DFT results

tetragonal Hf4NbC2N3 (space group I4mm, No. 107); DFT (PBEsol); elastic constant C33: 600.7 GPa; elastic constant C44: 144.2 GPa; Poisson's ratio (Hill average): 0.233; longitudinal speed of sound in a polycrystal: 6.433 km/s; transverse speed of sound in a polycrystal: 3.796 km/s; elastic Debye temperature: 554.6 K
Ta4Rh5 (space group I4/mmm), (100) surface, 16.8 Å film; r2SCAN meta-GGA; work function: 4.31 eV
monoclinic Pd2Cu3 (space group C2/m, No. 12); SG4; density of states within about 0.4 eV of the Fermi level: 0.446 states/eV per atom
rhombohedral MgHg2Zn2Te5 (space group R3m, No. 160), (11-20) surface, 4.5 Å slab; HISS; calculated smallest direct gap: 2.930 eV
orthorhombic Ga2AlN2P (space group Imm2, No. 44), (100) surface, 6.8 Å slab; r2SCAN meta-GGA; electron affinity: 3.51 eV
enargite Cu3AsS4, Ni dopant on an As site (Ni_As), substituted fraction x = 1/4; DFT (PBEsol); density of states within about 0.4 eV of the Fermi level: 0.382 states/eV per atom
WMo4S4Se6, 2D sheet; HISS (remark: doubtful); electron affinity: 4.26 eV
monoclinic Ca3Cu7Zn2 (space group C2/m, No. 12), neutral Cu vacancy (V_Cu) (7-fold site), supercell size: 36 atoms, reference: pure elements; N12 (remark: doubtful: it includes the strain energy of another functional's geometry); defect formation energy: 1.02 eV
Fr2MnCl4 (space group I4/mmm); HSE06 hybrid DFT; lattice constant a: 5.226 Å; lattice constant c: 17.33 Å
monoclinic ZrTi2Pd3GeSi2 (space group Cm, No. 8); DFT (PBEsol) (remark: doubtful); mean electron mass: 0.97 electron masses
AgInGeO4 (space group I-4), (100) surface, 5.4 Å film; r2SCAN meta-GGA; calculated band gap: 1.28 eV
monoclinic InGa4NAs4 (space group Cm, No. 8), (010) surface, 3.9 Å slab; optB88-vdW; ionization potential: 5.48 eV
tetragonal In4AlP4Sb (space group I-4m2, No. 119), (100) surface, 4.2 Å slab; HSEsol+SOC (remark: doubtful: this k-mesh is coarse for a metal); electron affinity: 3.45 eV
trigonal SrYAu2Zn2 (space group P-3m1, No. 164), (11-20) surface, 9.1 Å slab; r²SCAN+SOC (remark: doubtful); density of states within about 0.2 eV of the Fermi level: 0.688 states/eV per atom
MnPd2Ga, (100)-oriented film, film thickness ca. 8 Å, Miller indices {110} referred to the underlying tetragonal lattice; r2SCAN meta-GGA; work function: 4.38 eV
tetragonal CoPdNi2 (space group P4/mmm, No. 123), (110) surface, 5.4 Å slab; EAM (force field); surface energy: 1.76 J/m²
MgCd2HgTe4 (space group R3m), (11-20) surface, 4.6 Å film; r2SCAN meta-GGA; electron affinity: 3.31 eV
tetragonal K2HgGeSe4 (space group I-42m, No. 121), (100) surface, 15.9 Å slab; DFT (PBEsol); surface energy: 0.21 J/m²
Li2BaSiSTe2Se (space group Cm); DFT-LDA; volume: 25.3 Å³ per atom
tetragonal Pd9Au2Ag (space group P4/mmm, No. 123); PBEsol+DMFT; largest lasting moment of a d shell in the paramagnet: 0.107 μB; largest instantaneous moment of a d shell: 0.700 μB
trigonal Hf6VAs2 (space group P31m, No. 157), Zr dopant on a Hf site (Zr_Hf) (12-fold site), substituted fraction x = 1/18; r²SCAN+SOC (remark: doubtful: it includes the strain energy of another functional's geometry); substitution energy: -0.03 eV
orthorhombic La3Mn2N5 (space group Immm, No. 71); DFT (PBEsol) (remark: not the ground state; without LO-TO splitting); top optical phonon: 578 cm⁻¹
K2VCl3F (space group Immm), (010) surface, 4.9 Å film; r2SCAN meta-GGA (remark: not the ground state); surface energy: 0.28 J/m²
triclinic PdB11Si4 (space group P1, No. 1), pair in the close arrangement; DFT (PBEsol); calculated widest gap near the Fermi level: 0.388 eV; calculated gap between filled and empty levels: 0.388 eV
monoclinic LiO2 (space group P21/c, No. 14), F dopant on an O site (F_O) (4-fold site), substituted fraction x = 1/32; r2SCAN meta-GGA; lattice constant a: 4.718 Å; lattice constant b: 4.805 Å; lattice constant c: 6.445 Å; mean distance from the doped site to its nearest neighbour: 1.805 Å; change in volume per atom: 8.046 %
hexagonal Ti2FeAl3 (space group P63/mmc, No. 194), Mn dopant on a Fe site (Mn_Fe), doped with 25% manganese; LDA (VWN); density of states within about 0.4 eV of the Fermi level: 1.024 states/eV per atom; largest spin moment on one atom: 0.002 μB
tetragonal NpAsTe (space group P4/nmm, No. 129), (100) surface, 8.1 Å slab; r2SCAN meta-GGA (remark: doubtful: the cell isn't fully relaxed); work function: 4.44 eV
tetragonal NaAg2Cl3 (space group I4/mmm, No. 139), (100) surface, 5.8 Å slab; r2SCAN meta-GGA; calculated band gap: 2.04 eV
TaReS4 (space group P-1), Br substituting for S (site 3 of 4), 1 in 24; r2SCAN meta-GGA; density of states within about 0.4 eV of the Fermi level: 0.239 states/eV per atom
orthorhombic Ca2Au3Al4Si2 (space group Cmmm, No. 65), (110) surface, 8.1 Å slab; DFT (PBEsol); surface energy: 1.16 J/m²
orthorhombic MgLaNO (space group Pca21, No. 29), (100) surface, 8.5 Å slab; AM05; calculated band gap: 1.86 eV
zircon-type LuVO4, (100) surface, 10.5 Å slab; r2SCAN meta-GGA; ionization potential: 7.68 eV